* Ge2As2Te5 (space group P-3m1), (0001) in-plane biaxial strain of -1.2%: rVV10 strain normal to the (0001) plane 1.267 %